[DFT (r2SCAN)] SrAu4In [F-43m], K at the Sr position, 25% K: lattice constant a = 8.007 Å, mean distance from the doped site to its 16 nearest neighbours = 3.350 Å, change in volume per atom = 0.122 %
[MACE-MPA-0 (machine-learned potential)] BaScCuSe3 [Cmcm]: volume = 24.6 Å³ per atom
[DFT (PBEsol)] Ca2AgGa3Al4 [P-4m2], neutral Ca self-interstitial, 30-atom cell: density of states within about 0.4 eV of the Fermi level = 0.308 states/eV per atom
[DFT (r2SCAN)] In4Ga3As2Sb5 [P1], neutral In on the As site (next to 4 Ga and 2 In), 28-atom cell: density of states within about 0.4 eV of the Fermi level = 0.438 states/eV per atom
[r2SCAN+D3(BJ)] TaMoS2Se2 [P2/m], two-dimensional structure, 2 layers: mean distance to the nearest neighbour = 2.464 Å, height between the outermost atoms = 9.412 Å, mean spacing of the layers = 6.131 Å
[PBE0] Al2AsN [Cm]: calculated band gap = 2.90 eV
[SCAN+rVV10] In4P3Sb(11-20) [R3m], 10.7 Å film: ionization potential = 5.02 eV
[DFT (r2SCAN)] MgPt2Si2(0 1 0) [C2/m], 13.7 Å film: surface energy = 2.06 J/m²
[DFT (PBEsol)] HfZr3O8 [I-42m]: bulk modulus = 194 GPa
[hybrid DFT (HSE06)] CaAuCuGe2 [I-4m2], neutral Au vacancy, 25-atom cell, from the pure elements (remark: doubtful: it includes the strain energy of another functional's geometry): formation energy = 1.07 eV
[r2SCAN+rVV10] Mo3N2(10-11) [R-3m], 9.8 Å film: density of states within about 0.2 eV of the Fermi level = 0.572 states/eV per atom
[hybrid DFT (HSE06)] Ru2IrCuAl4 [P4/mmm], Cd substituting for Al, 1 in 16: density of states within about 0.4 eV of the Fermi level = 0.217 states/eV per atom
[hybrid DFT (HSE06)] τ-MnAl [P4/mmm], Cd substituting for Al, 1 in 16 (remark: doubtful): net spin moment of the cell = 59.93 μB
[DFT (LDA)] MnCo3Ga2 [P4/mmm]: density of states within about 0.4 eV of the Fermi level = 0.730 states/eV per atom, spin polarisation near the Fermi level = 41.04 %, largest spin moment on one atom = 2.555 μB
[DFT (LDA)] Mo3ReS6Se2 [Pmm2], neutral S-on-Se antisite, 24-atom cell, from the pure elements (remark: doubtful: it includes the strain energy of another functional's geometry): formation energy = -0.86 eV
[HISS] SrMgSe2(10-10) [R-3m], 9.5 Å film (remark: doubtful: the cells may differ in a second way, such as a distortion that only some of them made, so their differences needn't come from the stated change): electron affinity = 3.13 eV
[hybrid DFT (HSE06)] NbW3 [Immm]: volume = 16.2 Å³ per atom
[DFT (PBEsol)] PdNi3GeSi(11-20) [P3m1], 4.0 Å film: density of states within about 0.2 eV of the Fermi level = 0.968 states/eV per atom
[HSE06+D3(BJ)] Sn2SSe3 [Pmn21], neutral Sn vacancy (next to 2 S and 4 Se), 24-atom cell, from the pure elements (remark: doubtful: it includes the strain energy of another functional's geometry): formation energy = 3.26 eV
[DFT (r2SCAN)] Ba2CuGa3Al4 [P-4m2], neutral Ba vacancy, 30-atom cell: density of states within about 0.4 eV of the Fermi level = 0.368 states/eV per atom
[DFT (r2SCAN)] Co4SnSb12 [Im-3], neutral Sb vacancy, 34-atom cell, from the pure elements (remark: doubtful): formation energy = -1.27 eV
[r2SCAN+rVV10] Mg3Rh3Bi [R-3m], Au at the Bi position, 1 in 4 (remark: doubtful: it includes the strain energy of another functional's geometry): substitution energy = -0.27 eV
[WC] Ta4AlC3 [P63/mmc]: density of states within about 0.4 eV of the Fermi level = 0.309 states/eV per atom
[GAM] InAsO4 [I41/amd]: mean electronic relative permittivity = 3.784, long-wavelength refractive index (mean over directions) = 1.945
[DFT (PBEsol)] Ca2RhZn3, (10-10) thin film, about 9 Å thick (on the ordered crystal's own axes), with Sr for the outermost Ca: mean distance to the nearest neighbour = 2.734 Å, height between the outermost atoms = 8.336 Å, distance from a replaced site to the nearest atom of the rest of the film = 3.145 Å
[PET-OMAD-S (machine-learned potential)] Sc6IrTe2 [P-62m]: volume = 21.3 Å³ per atom
[r2SCAN+SOC] SnPtGe [F-43m], Bi substituting for Ge, 1 in 8 (remark: doubtful: it includes the strain energy of another functional's geometry): substitution energy = 0.90 eV
[DFT (r2SCAN)] Ti5Mo3 [Pmm2]: lattice constant a = 3.176 Å, lattice constant b = 6.357 Å, lattice constant c = 6.476 Å
[DFT (r2SCAN)] WCo3(1 0 0) [Pmmn], 8.1 Å film: density of states within about 0.2 eV of the Fermi level = 0.663 states/eV per atom, spin polarisation near the Fermi level = -18.07 %, largest spin moment on one atom = 1.479 μB
[optB88-vdW] ScZrBi [I4/mmm]: density of states within about 0.4 eV of the Fermi level = 0.967 states/eV per atom
[DFT (r2SCAN)] YSc4Pd5 [P4/mmm], Pt at the Pd position (site 2 of 3), 1 in 20: density of states within about 0.4 eV of the Fermi level = 0.612 states/eV per atom
[BEEF-vdW] Cs3PtO4 [I4/mmm], F at the O position, 1 in 16: density of states within about 0.4 eV of the Fermi level = 0.884 states/eV per atom